1. tetragonal BaPd2PSb in #139: r2SCAN+SOC density of electronic states g(E) within roughly 0.4 eV on either side of the Fermi level 0.413 states/eV per atom
2. Mg4STe3 in Pmn21, As substituting for S, 1 in 4: HSE06 hybrid DFT (remark: doubtful: it includes the strain energy of another functional's geometry) ΔE_sub 3.13 eV
3. tungstenite (WS2) in #194, germanium-on-sulfur substitution, 1 in 16: r2SCAN+D3(BJ) lattice parameter a 3.175 Å, unit cell dimension c 12.30 Å, mean distance between the dopant and its 3 nearest neighbours 2.607 Å, lattice volume change on a per-atom basis -0.465 %
4. monoclinic Rb2MgZn2Se4 in #12, calcium-on-magnesium substitution, 1 in 4: HSE06 hybrid DFT calculated widest gap in the density of states around EF 2.898 eV, calculated energy separation between the highest filled and lowest empty states 2.898 eV
5. tetragonal InGaPAs in #115: HSE06 hybrid DFT calculated widest gap in the density of states around EF 1.227 eV, calculated energy separation between the highest filled and lowest empty states 1.227 eV
6. orthorhombic Ru2TaVO8 in #44: TASK density of electronic states g(E) within roughly 0.4 eV on either side of the Fermi level 0.401 states/eV per atom
7. rhombohedral HgInPSe in #160, (11-20)-oriented surface, 8.4 Å film: HSE06 hybrid DFT calculated direct gap Eg,dir 1.687 eV
8. rhombohedral ordered In0.5Ga0.5As in #166, (11-20)-oriented surface, 3.9 Å film: HSE06 hybrid DFT (remark: doubtful: it includes the strain energy of another functional's geometry) specific surface energy 0.34 J/m2
9. Sr2NiCuAs2 in P-6m2, neutral Cu-on-As antisite (next to 3 Ni), 24-atom cell, from the pure elements: rev-vdW-DF2 (remark: doubtful: it includes the strain energy of another functional's geometry) formation enthalpy 2.84 eV
10. orthorhombic SrSn2Te3 in #71, (010)-oriented surface, 9.6 Å film: HSE06 hybrid DFT calculated direct gap Eg,dir 1.256 eV
11. tetragonal PuOs2Si2 in #139: DFT (PBEsol) density of electronic states g(E) within roughly 0.2 eV on either side of the Fermi level 2.059 states/eV per atom, near-EF spin polarization 72.21 %, largest single-site spin moment (m_max) 4.783 μB
12. orthorhombic NaHF2 in #58, (001)-oriented surface, 10.3 Å film: r2SCAN meta-GGA IP 8.58 eV
13. hexagonal BaMgAu in #187, neutral gold-on-magnesium antisite, 24-atom cell, from the pure elements: DFT-LDA (remark: doubtful: it includes the strain energy of another functional's geometry) formation enthalpy -0.47 eV
14. tetragonal TiTaMn in #107: PET-OMat-S (machine-learned potential) formation energy per atom -0.20 eV/atom
15. trigonal CaAg2Se2 in #164: DFT-LDA (remark: doubtful: it includes the strain energy of another functional's geometry) formation energy per atom -0.81 eV/atom
16. tetragonal Hf3NbCN2 in #107, oxygen-on-carbon substitution, 1 in 5: r2SCAN meta-GGA density of electronic states g(E) within roughly 0.4 eV on either side of the Fermi level 0.406 states/eV per atom
17. rhombohedral SrAu6Si in #166, (10-10)-oriented surface, 9.7 Å film: HSEsol calculated band gap 0.00 eV
18. triclinic Ag4In4Se3S5 in #1: HSE06 hybrid DFT atomic volume 26.0 A^3/atom
19. monoclinic Zr2Ta2MoC5 in #12, neutral carbon vacancy defect (next to 3 Mo and 3 Zr), 30-atom cell, from the pure elements: r2SCAN meta-GGA formation enthalpy -0.01 eV
20. orthorhombic TiNb5Co3Ni3 in #44: r2SCAN meta-GGA (remark: doubtful: the cell and its end members may not have kept one structure) TiNb5Co6–TiNb5Ni6 mixing energy (Immm endmembers as reference) 9.396 meV/atom
21. monoclinic Sc3SnO in #12: DFT-LDA density of electronic states g(E) within roughly 0.4 eV on either side of the Fermi level 0.876 states/eV per atom
22. monoclinic Pt2Ni6Ge3Si5 in #6, neutral silicon vacancy defect (site 4 of 5), 32-atom cell: r2SCAN+rVV10 density of electronic states g(E) within roughly 0.4 eV on either side of the Fermi level 0.297 states/eV per atom
23. monoclinic La2Mo2C3 in #12, (010)-oriented surface, 8.6 Å film: BEEF-vdW density of electronic states g(E) within roughly 0.2 eV on either side of the Fermi level 0.528 states/eV per atom
24. cubic TiFeCoSn in #216: r2SCAN meta-GGA (remark: doubtful) formation energy per atom -0.20 eV/atom
25. monoclinic Li2GeZrSe4 in #10, chlorine-on-selenium substitution (next to 1 Ge, 3 Li and 2 Zr), 1 in 16: SevenNet-l3i5 (machine-learned potential) ΔE_sub -0.53 eV
26. tetragonal ZnO in #108, (110)-oriented surface, 4.5 Å film: HSE06 hybrid DFT IP 6.50 eV [expt.: ZnO (P63mc): ionisation energy = 7.7 eV (hole-blocking layer, quoted as HOMO level)]
27. rhombohedral CrMoF6 in #148, neutral molybdenum vacancy defect, 32-atom cell: r2SCAN meta-GGA average displacement of first-nearest-neighbor atoms away from the defect site 0.193 Å, greatest distance moved by any host atom 0.194 Å
28. monoclinic Pd5Ag2 in #15, (001)-oriented surface, 10.7 Å film: r2SCAN-L density of electronic states g(E) within roughly 0.2 eV on either side of the Fermi level 1.541 states/eV per atom
29. tetragonal ordered Ge0.7Si0.3 in #119: r2SCAN meta-GGA lattice parameter a 3.957 Å, unit cell dimension c 27.98 Å
30. tetragonal Nb2Pd9Zn in #123, neutral palladium vacancy defect (site 2 of 4), 24-atom cell, from the pure elements: DFT (PBEsol) formation enthalpy 2.41 eV
31. monoclinic Ti2Si3C5 in #8: r2SCAN meta-GGA (remark: doubtful) directionally averaged hole effective mass (harmonic mean) 1.899 m0
32. Ti6CSb2 in Fm-3m, (111) surface, 19.1 Å film: DFT (PBEsol) calculated band gap 0.00 eV